{"compound": "Ca₄Cu₈PbGeAs₆", "space_group": "I4̄2m", "method": "PBEsol", "ΔHf [eV per atom]": -0.48}
{"compound": "Bi₂GeO₅", "space_group": "Cmc2₁", "system": "(001)-plane biaxial strain: -1.5%", "method": "EV93", "calculated VBM–CBM gap [eV]": 2.85, "lab value": "Bi2GeO5 (orthorhombic, Cmc21): optical gap = 3.35 eV (powder, nanostructure, from absorption edge near 370 nm, nanosheet microflowers, UV-vis diffuse reflectance)"}
{"compound": "Hf2Co3NiSi4", "space_group": "C222", "method": "PBEsol", "lowest zone-center optical phonon frequency (negative if imaginary) [cm-1]": 98.80}
{"compound": "Ba4PtOI2", "space_group": "P2/m", "method": "HSE06", "remark": "doubtful: it includes the strain energy of another functional's geometry", "ΔHf [eV per atom]": -1.63}
{"compound": "CuAgZnSiSe₂Te₂", "space_group": "C2", "method": "PET-OMat-S (machine-learned potential)", "volume per atom [Å^3/atom]": 26.1}
{"compound": "Sc₂FeAl₄Ga₂", "space_group": "I4/mmm", "system": "in the unit cell of Sc₂FeAl₄Si₂", "method": "r²SCAN", "density of states within about 0.2 eV of the Fermi energy [states/eV per atom]": 0.454, "isotropic shear modulus μ (Hill approximation) [GPa]": 59.57, "aggregate Young's modulus Y (VRH) [GPa]": 151.6, "second-order elastic constant C11 [GPa]": 194.5, "second-order elastic constant C12 [GPa]": 66.44, "second-order elastic constant C13 [GPa]": 65.15}
{"compound": "MgRuIn", "space_group": "Amm2", "system": "(001)-plane biaxial strain: -1.2%", "method": "OFR2", "remark": "doubtful: the average over energy may be far from the value at the Fermi level itself, and can even change the other way", "density of states within about 0.2 eV of the Fermi energy [states/eV per atom]": 0.414}
{"compound": "ordered EuZnGe₀.₅Sn₀.₅", "space_group": "P6̄m2", "method": "HSE06", "remark": "doubtful: it relaxed to a cell whose proportions differ from the given one's by over 8%", "calculated VBM–CBM gap [eV]": 0.00}
{"compound": "LiScPdGe", "space_group": "P4/nmm", "method": "r²SCAN", "energy relative to the ordered F4̄3m structure [meV per atom]": 274.3}
{"compound": "Mn₅Fe", "space_group": "Cm", "method": "MEAM (force field)", "bulk modulus K [GPa]": 141}
{"compound": "Ca₂NiN₂", "space_group": "C2/m", "method": "PBEsol", "density of states within about 0.2 eV of the Fermi energy [states/eV per atom]": 0.402, "isotropic shear modulus μ (Hill approximation) [GPa]": 39.83, "aggregate Young's modulus Y (VRH) [GPa]": 102.7, "VRH Poisson's ratio": 0.289, "aggregate compressional wave velocity VP [km s⁻¹]": 5.963, "polycrystalline shear wave velocity [km s⁻¹]": 3.248}
{"compound": "Cs₂NaTiCl₆", "space_group": "Fm3̄m", "system": "at 6 GPa", "method": "PBEsol", "remark": "doubtful: the average over energy may be far from the value at the Fermi level itself, and can even change the other way", "density of states within about 0.2 eV of the Fermi energy [states/eV per atom]": 0.625}
{"compound": "Ta2Mo9", "space_group": "C2/m", "method": "EAM (force field)", "bulk modulus K [GPa]": 249}
{"compound": "ordered Ba₀.₅Sr₀.₅AlF₅", "space_group": "Imm2", "method": "HSE06", "calculated VBM–CBM gap [eV]": 7.64}
{"compound": "Fe2Co3Pd4", "space_group": "C2/m", "method": "PBEsol+DMFT", "calculated VBM–CBM gap [eV]": 0.00}
{"compound": "Co₂Pt", "space_group": "P3̄m1", "method": "MACE-MPA-0 (machine-learned potential)", "volume per atom [Å^3/atom]": 13.0}